DFT results

With PBEsol, we obtain for rhombohedral FeNiHf$_2$O$_6$ [No. 146] a magnetization M of 0.60 Bohr magnetons per atom. Calculations on the (010) monoclinic Si$_2$GeN$_4$ surface [No. 11] (4.4 Å thick film) with PBE yield an EA of 5.11 eV. Calculations on the (010) orthorhombic Ta$_3$CN$_2$ surface [No. 40] (9.1 Å thick film) with PBEsol (remark: doubtful: it includes the strain energy of another functional's geometry) yield a surface energy σ of 3.85 J/m^2. Calculations on trigonal BaSr$_2$Ti$_3$O$_9$ [No. 164] with HSE06 yield a calculated largest E$_g$ near the Fermi energy of 3.324 eV and a calculated energy gap between occupied and unoccupied states of 3.324 eV. Calculations on Al4AsPSb2 [Cm] with PBE yield an average distance d$_{avg}$ from As to the 4 nearest atoms of 2.502 Å and an average distance d$_{avg}$ from P to the 4 nearest atoms of 2.435 Å. With r2SCAN, we obtain for the (001) surface of MnS2 [Pa-3] (10.9 Å film) a density of states within about 0.2 eV of the Fermi energy of 0.202 states/eV per atom, a spin polarization around the Fermi energy of -88.84 % and a largest local spin magnetic moment μ$_{spin}$ of 3.218 μB. With optB86b-vdW, we obtain for the (110) rock-salt ZrC surface (5.0 Å thick film) a density of states within about 0.2 eV of the Fermi energy of 0.535 states/eV per atom. With MACE-MPA-0 (machine-learned potential), we obtain for the (11$\bar{2}$0) trigonal TiSiC$_2$ surface [No. 156] (6.4 Å thick film) a surface energy σ of 1.85 J/m^2. In the lab, Cs2O (R-3m) shows an electron affinity of 0.6 eV (approximate). Calculations on the (11-20) surface of Cs2O [R-3m] (10.7 Å film) with HSE06@PBE yield an EA of 1.39 eV. Calculations on rhombohedral ordered Sn$_{0.2}$Si$_{0.8}$C [No. 160] with WC yield a calculated largest E$_g$ near the Fermi energy of 0.990 eV and a calculated energy gap between occupied and unoccupied states of 0.990 eV. With PBE, we obtain for the (100) surface of NbNiAl2 [I-4m2] (9.4 Å film) a work function Φ of 4.15 eV. With HSE06+D3(BJ), we obtain for a V$_\text{O}$ (q = 0) center (next to 1 Al and 3 Sc) in rhombohedral ScZnAlO$_4$ [No. 160] (28-atom supercell, -3% in-plane biaxial strain, (0001)-oriented in the ordered crystal's frame) a calculated largest E$_g$ near the Fermi energy of 2.880 eV and a calculated energy gap between occupied and unoccupied states of 1.723 eV. With r2SCAN, we obtain for monoclinic ordered CdSe$_{0.2}$Te$_{0.8}$ [No. 8] an a-axis lattice constant of 7.928 Å, a length of lattice vector b of 4.585 Å, a c of 18.86 Å, a mass density of 5.634 g/cm³, a mean distance to the closest neighbouring atom of 2.782 Å and an average distance d$_{avg}$ from Se to the 4 nearest atoms of 2.722 Å. Calculations on rhombohedral ordered In$_{0.4}$Al$_{0.6}$P$_{0.4}$As$_{0.6}$ [No. 160] with PBEsol (remark: doubtful) yield an effective mass of electrons of 0.09 m0. With EAM (force field), we obtain for Au4Ag [R-3m] (remark: without LO-TO splitting) an ω$_{max}$(Γ) of 141 1/cm. When TiN (Fm-3m) is measured, the work function is 3.74 eV. With PBEsol, we obtain for the (110) surface of rock-salt TiN [Fm-3m] (7.5 Å film) a work function Φ of 3.13 eV.